Simulation summary

PBEsol run on RhCuTe4 (space group P2/m), at 2 GPa (remark: without LO-TO splitting) finished: maximum zone-center phonon frequency (no LO-TO splitting) = 216 cm^-1
r2SCAN run on cubic MnMo2Fe (space group F-43m, no. 216) (remark: without LO-TO splitting) finished: maximum zone-center phonon frequency (no LO-TO splitting) = 249 cm^-1